First-principles data

1. N dangling bond (backed by two Si) with added H near the interface of Si3N4 on the polar faces of Al0.25Ga0.75N, 2.6 Å into the amorphous Si3N4 from interface 2, the N face, (000-1), of Al0.25Ga0.75N against Si3N4: hybrid DFT (HSE06) (remark: one site in one model; a lower structure may be missing; not checked against measurements) E_bind(H) referenced to H interstitial 5.7 Å deep in a-Si3N4, EF = (EV + EC)/2 of Al0.25Ga0.75N, positive for binding 1.18 eV